Computed values

optB88-vdW//rev-vdW-DF2 run on BH₂F on Mo(321) (remark: the same calculation in rev-vdW-DF2 missed its lab check on binding energies) finished: Gibbs free energy change on adsorption (harmonic) at 200 °C and 10 Pa = -0.68 eV, Gibbs free energy change on adsorption (harmonic) at 300 °C and 10 Pa = -0.42 eV, Gibbs free energy change on adsorption (harmonic) at 400 °C and 10 Pa = -0.18 eV
RPBE//rev-vdW-DF2 run on TiCl₃/TiSi₂(021) adsorption system (C49 phase, Si outermost layer, axes ordered a < c < b) (remark: the same calculation in rev-vdW-DF2 missed its lab check on binding energies; the surface itself rearranges) finished: Gibbs free energy change on adsorption (harmonic) at 200 °C and 10 Pa = 0.54 eV, Gibbs free energy change on adsorption (harmonic) at 300 °C and 10 Pa = 0.82 eV, Gibbs free energy change on adsorption (harmonic) at 400 °C and 10 Pa = 1.10 eV
rev-vdW-DF2 run on BH2N(C(CH3)(NCH3))(CH3) adsorbed on Ru(0001) (remark: this method missed its lab check on binding energies) finished: Gibbs free energy change on adsorption (harmonic) at 200 °C and 10 Pa = -1.89 eV, Gibbs free energy change on adsorption (harmonic) at 300 °C and 10 Pa = -1.55 eV, Gibbs free energy change on adsorption (harmonic) at 400 °C and 10 Pa = -1.22 eV
optB88-vdW//rev-vdW-DF2 run on SiH3N(C(CH3)(NCH3))(CH3) adsorbed on Ni-terminated δ-Ni2Si(100) (axes b < a < c) (remark: the same calculation in rev-vdW-DF2 missed its lab check on binding energies; some starts fell apart, so it may be short-lived) finished: Gibbs free energy change on adsorption (harmonic) at 200 °C and 10 Pa = -1.21 eV, Gibbs free energy change on adsorption (harmonic) at 300 °C and 10 Pa = -0.90 eV, Gibbs free energy change on adsorption (harmonic) at 400 °C and 10 Pa = -0.58 eV
r2SCAN+rVV10//rev-vdW-DF2 run on SiF₂ on Ir(111) (remark: the same calculation in rev-vdW-DF2 missed its lab check on binding energies) finished: Gibbs free energy change on adsorption (harmonic) at 200 °C and 10 Pa = -2.49 eV, Gibbs free energy change on adsorption (harmonic) at 300 °C and 10 Pa = -2.23 eV, Gibbs free energy change on adsorption (harmonic) at 400 °C and 10 Pa = -1.98 eV
r2SCAN+rVV10//rev-vdW-DF2 run on HCHO on Si-terminated hexagonal MoSi₂(101̄1) (remark: the same calculation in rev-vdW-DF2 missed its lab check on binding energies) finished: Gibbs free energy change on adsorption (harmonic) at 200 °C and 10 Pa = -0.88 eV, Gibbs free energy change on adsorption (harmonic) at 300 °C and 10 Pa = -0.62 eV, Gibbs free energy change on adsorption (harmonic) at 400 °C and 10 Pa = -0.37 eV
RPBE//rev-vdW-DF2 run on chd adsorbed on Rh(211), chd: 1,3-cyclohexadiene (remark: the same calculation in rev-vdW-DF2 missed its lab check on binding energies) finished: Gibbs free energy change on adsorption (harmonic) at 200 °C and 10 Pa = -0.17 eV, Gibbs free energy change on adsorption (harmonic) at 300 °C and 10 Pa = 0.10 eV, Gibbs free energy change on adsorption (harmonic) at 400 °C and 10 Pa = 0.38 eV